First-principles data

gallium antimonide (GaSb) (F-43m), B_Ga at the Ga core of the 90° Shockley partial dislocation, Burgers vector 1/6⟨112⟩, line along ⟨110⟩, glide plane (111), core structure: glide set, with the double-period reconstruction, one defect per 17.3 Å of line by r2SCAN → B nearest-neighbour distance at the dislocation core (q = 0) 2.31 Å, net atomic charge of B at the dislocation core from Löwdin population analysis, charge state 0 -0.64 e, distance from the dislocation core center to the most stable site, q = 0 4.5 Å, excess Voronoi volume of its most stable site in the clean dislocation core, for charge state 0 -5.5 %